V6RhGa (Pm-3), neutral Rh vacancy defect, relative to the pure elements, supercell of 32 atoms
functional: PET-OMat-S (machine-learned potential)
formation enthalpy: 4.03 eV

Ag5Cu3 (I4mm), (100) slab, film 9.9 angstroms in thickness
functional: hybrid DFT (HSE06)
calculated electronic band gap: 0.00 eV

CdO, (101) slab, thickness ~10 Å, Mg replacing the outermost Cd atoms
functional: DFT (r2SCAN)
E_vac − E_VBM: 5.52 eV

MgLaNiAl (Cmc21)
functional: r2SCAN+rVV10
DOS within ~0.2 eV of E_F: 0.368 states/eV per atom

AgInBi (F-43m), neutral Bi vacancy defect, relative to the pure elements, supercell of 24 atoms
functional: DFT-PBEsol
formation enthalpy: 0.67 eV

Ag8As (I4/mmm), Au atom occupying an Ag lattice site (next to 10 Ag and 2 As), substituted fraction x = 1/24
functional: r2SCAN+SOC
DOS within ~0.4 eV of E_F: 0.291 states/eV per atom

YSi2 (Fddd)
functional: HISS
calculated electronic band gap: 0.00 eV
lab value: YSi2 (phase not stated): band gap 0 eV (metallic, no gap)

Co3AuSb12 (R-3), neutral Co-on-Sb antisite defect (next to 2 Co), supercell of 32 atoms
functional: DFT (r2SCAN)
DOS within ~0.4 eV of E_F: 0.328 states/eV per atom
spin polarization ratio near the Fermi energy: -2.44 %
net spin magnetic moment per cell: 2.599 Bohr magnetons
maximum spin magnetic moment on a single atom: 2.073 Bohr magnetons

Mg2VBr6 (C2/m), nanosheet, number of layers: 2
functional: rev-vdW-DF2
magnetic moment: 0.33 Bohr magnetons per atom

RbSnCl3 (R-3), Tl atom occupying a Sn lattice site, 12.5% Tl substitution
functional: hybrid DFT (HSE06)
calculated maximum bandgap in the neighbourhood of the Fermi energy: 4.063 eV
calculated occupied-unoccupied gap: 0.072 eV
net spin magnetic moment per cell: 1 Bohr magnetons
maximum spin magnetic moment on a single atom: 0.071 Bohr magnetons

Sc2Co2Zn, (100) slab, ca. 10 Å thick, in the ordered crystal's own setting
functional: hybrid DFT (HSE06)
calculated electronic band gap: 0.00 eV

Ag4GeSb3Te8 (R-3m)
functional: DFT (r2SCAN)
enthalpy of formation: -0.08 eV/atom